Calculated properties

According to DFT-r2SCAN, a zinc–zinc defect pair (Zn$_{Si}$–Zn$_{Si}$) in silicon (Si) (lowest-energy configuration for each charge state) (remark: the spin is unsure) has a lowest eigenvalue of the elastic dipole tensor in charge state 0 (positive for lattice expansion) of -3.2 eV, an intermediate eigenvalue of the elastic dipole tensor in charge state 0 (positive for lattice expansion) of 5.8 eV and a largest eigenvalue of the defect force-dipole tensor at charge 0 (positive when the defect expands the lattice) of 5.8 eV.
At the DFT-HSE06 level, interstitial gallium in wurtzite beryllium oxide (in the lowest-energy configuration along its migration path) (remark: not checked against measurements) shows a minimum principal component of the elastic dipole tensor, charge state +3, Fermi level at the valence band maximum (positive for expansion) of 16.5 eV, an intermediate principal component of the defect elastic dipole in charge state +3, Fermi energy at the valence-band maximum, positive for a defect that expands the host of 18.9 eV and a maximum principal elastic dipole, charge +3, E$_{F}$ − E$_{VBM}$ = 0 (positive for expansion) of 35.8 eV.
According to DD-r2SCAN, a calcium–chlorine defect pair (Ca$_{Ga}$–Cl$_{O}$) in monoclinic gallium oxide (lowest-energy configuration for each charge state) (remark: the supercell may bias an open shell's anisotropy; not checked against measurements) has a minimum principal component of the elastic dipole tensor, charge state +2, Fermi level at the valence band maximum (positive for expansion) of 20.5 eV, an intermediate principal component of the defect elastic dipole in charge state +2, Fermi energy at the valence-band maximum, positive for a defect that expands the host of 25.5 eV and a maximum principal elastic dipole, charge +2, E$_{F}$ − E$_{VBM}$ = 0 (positive for expansion) of 27.5 eV.
According to DFT-HSE06, a gallium–nitrogen defect pair (Ga$_{Al}$–N$_{O}$) in corundum (alumina) (lowest-energy configuration for each charge state) (remark: the spin is unsure; not checked against measurements) has a minimum principal component of the elastic dipole tensor, charge state +1, Fermi level at the valence band maximum (positive for expansion) of 4.0 eV, an intermediate principal component of the defect elastic dipole in charge state +1, Fermi energy at the valence-band maximum, positive for a defect that expands the host of 12.0 eV and a maximum principal elastic dipole, charge +1, E$_{F}$ − E$_{VBM}$ = 0 (positive for expansion) of 14.8 eV.
At the DFT-r2SCAN level, an iron–germanium defect pair (Fe$_{Ga}$–Ge$_{Ga}$) in gallium nitride (GaN) (lowest-energy configuration for each charge state) (remark: not checked against measurements) shows a lowest eigenvalue of the elastic dipole tensor in charge state 0 (positive for lattice expansion) of 1.1 eV, an intermediate eigenvalue of the elastic dipole tensor in charge state 0 (positive for lattice expansion) of 2.1 eV and a largest eigenvalue of the defect force-dipole tensor at charge 0 (positive when the defect expands the lattice) of 3.4 eV.
At the DFT-r2SCAN level, a silicon–titanium defect pair (Si$_{Hf}$–Ti$_{Hf}$) in zircon-type hafnium silicate (lowest-energy configuration for each charge state) (remark: the supercell may bias an open shell's anisotropy; not checked against measurements) shows a minimum principal component of the elastic dipole tensor, charge state -1, Fermi level at the valence band maximum (positive for expansion) of -23.7 eV, an intermediate principal component of the defect elastic dipole in charge state -1, Fermi energy at the valence-band maximum, positive for a defect that expands the host of -16.8 eV and a maximum principal elastic dipole, charge -1, E$_{F}$ − E$_{VBM}$ = 0 (positive for expansion) of 4.7 eV.
At the DD-r2SCAN level, a sodium–fluorine defect pair (Na$_{Ca}$–F$_{i}$) in cubic calcium fluoride (lowest-energy configuration for each charge state) (remark: the supercell may bias an open shell's anisotropy; not checked against measurements) shows a minimum principal component of the elastic dipole tensor, charge state +1, Fermi level at the valence band maximum (positive for expansion) of 7.4 eV, an intermediate principal component of the defect elastic dipole in charge state +1, Fermi energy at the valence-band maximum, positive for a defect that expands the host of 9.5 eV and a maximum principal elastic dipole, charge +1, E$_{F}$ − E$_{VBM}$ = 0 (positive for expansion) of 9.8 eV.
At the DFT-r2SCAN level, a gallium–tantalum defect pair (Ga$_{Hf}$–Ta$_{Hf}$) in HZO (HfZrO$_{4}$) in Pc, No. 7 (ordered alloy, lowest-energy configuration for each charge state) (remark: not checked against measurements) shows a minimum principal component of the elastic dipole tensor, charge state -2, Fermi level at the valence band maximum (positive for expansion) of -2.5 eV, an intermediate principal component of the defect elastic dipole in charge state -2, Fermi energy at the valence-band maximum, positive for a defect that expands the host of 8.4 eV and a maximum principal elastic dipole, charge -2, E$_{F}$ − E$_{VBM}$ = 0 (positive for expansion) of 11.8 eV.